PET-MAD-S 1.6 (machine-learned potential) predicts that gold copper germanide (Au$_4$Cu$_4$Ge) [#139] has a frequency of the lowest Γ-point optical mode (negative values denote imaginary frequencies) of -26.94 cm-1. PET-OMat-S+D3(BJ) (machine-learned potential) predicts that Hg$_3$S$_2$Se [#156] has a frequency of the lowest Γ-point optical mode (negative values denote imaginary frequencies) of 20.59 cm-1.